Computed values

Calculations on the second transition state in the aqueous cleavage of the Al-P bond of AlCl2(H2O)-PH2 (a cluster model of AlP) by water (3 further explicit waters, in pure water, hydrolysis; at this point: Al-P breaks) with ωB97M-V/SMD//B3LYP-D4 yield a Al-P Wiberg bond order (bond to the leaving group) of 0.23, an intrinsic atomic orbital charge on the central Al of 1.17 e and an intrinsic atomic orbital charge on the leaving P of 0.14 e.